Formula  Space group  System  Method  Result
IrY2Se5  #8  NM calculation  r²SCAN+rVV10  ρ 6.28 g/cm3; cohesion energy 5.08 eV per atom
Sc2FeTlNaS5  #156  -  r²SCAN  maximum magnetic moment on an individual atom 3.21 μ_B; magnetization 0.00 T; min(E_non-FM) − E_FM -108.9 meV per magnetic atom
Zn3Fe2Ga4Te12  I-42m  -  r²SCAN+rVV10  maximum magnetic moment on an individual atom 3.41 μ_B; magnetization 0.00 T; min(E_non-FM) − E_FM -397 meV per magnetic atom
Cu3GdO3  #56  -  r²SCAN  net magnetic moment μ 0.0 μB/atom
Cs4Na2Cu4CoAlF24  P1  -  r²SCAN+U  volume per atom 15 Å³/atom
BiTeS4  P1  -  r²SCAN+rVV10  formation energy per atom -0.1 eV per atom
TaPd2Ge3  Pmc21  -  r²SCAN  formation energy per atom -0.3 eV per atom
Ir16Sc6Si7  #225  -  r²SCAN  net magnetic moment μ 0.0 μB/atom
ZrY2GeSe6  #166  -  r²SCAN+rVV10  ρ 5.14 g/cm3; formation energy ΔE_cp relative to the most competing phases 105 meV atom⁻¹; cohesion energy 5.00 eV per atom
IrFe  #221  -  r²SCAN  maximum magnetic moment on an individual atom 3.35 μ_B; magnetization 0.00 T; modulus of the electron spin polarization P(E_F) 0.00 %; min(E_non-FM) − E_FM -138.2 meV per magnetic atom
NbPdO4  #140  -  r²SCAN  ρ 7.02 g/cm3; formation energy ΔE_cp relative to the most competing phases 151 meV atom⁻¹; cohesion energy 5.40 eV per atom
GaPt2NiFe4  #139  -  r²SCAN  volume per atom 13 Å³/atom